Computed values

Within SOGGA11, ordered Mg0.25Cd0.25Hg0.5S (I-42m) (on the lattice of MgCdHg2Se4) is found to have a calculated smallest direct gap of 1.197 eV.
PbTi2SnO6 (Amm2) was studied in DD-PBE0, where its calculated smallest direct gap equals 2.577 eV.
Within HSE06, MgGa2GeN4 (I-42m) (on the lattice of MgGa2SnN4) is found to have a calculated smallest direct gap of 2.747 eV.
Within HSE06, KNaCdO2 (C2/m) (on the lattice of RbNaCdO2) is found to have a calculated smallest direct gap of 2.343 eV.
ordered In0.5Ga0.375Al0.125As (P-4m2) was studied in HSE06, where its calculated smallest direct gap equals 0.856 eV.
SnTeS4 (C2/m) was studied in HISS+SOC, where its calculated smallest direct gap equals 1.542 eV.
Within r²SCANh+SOC, CdZn3Hg2S5Se (Cm) (+1.2% biaxial strain in the (001) plane) is found to have a calculated smallest direct gap of 1.409 eV, a ΔE vs. the undeformed cell of 2.359 meV/atom and an average of the two in-plane principal stresses (tension taken as positive) of 1.374 GPa.
Within HSE06, ordered InP0.25As0.75 (P3m1) is found to have a calculated smallest direct gap of 0.597 eV.
Li2BaTiO4 (I-42m) was studied in sX-LDA, where its calculated smallest direct gap equals 6.027 eV.
Li2GeS3 (Cc) was studied in M06-2X, where its calculated smallest direct gap equals 6.322 eV.
SrMn2NAs (Cmcm) was studied in SOGGA (remark: doubtful: the gap is so narrow that the bands may be crossed or inverted), where its calculated smallest direct gap equals 0.267 eV.
GeZr2S3Se3 (P3m1) (-1.5% biaxial strain in the (10-10) plane) was studied in HSE06, where its calculated smallest direct gap equals 1.404 eV.
Within HSE06, MgCdZn2Se4 (Pmm2) is found to have a calculated smallest direct gap of 2.318 eV.
ZnTe (+1.5% shear strain between [001] and [110]) was studied in HSE06, where its calculated smallest direct gap equals 2.183 eV. When unstrained ZnTe (cubic, F-43m) is measured, the band gap is 2.26 eV (300 K).
ordered Ca0.5Ba0.5TiO3 (Amm2) was studied in HSE06, where its calculated smallest direct gap equals 4.291 eV.
HfSSe (Pnma) was studied in GW (G0W0@r²SCAN), where its calculated smallest direct gap equals 1.640 eV.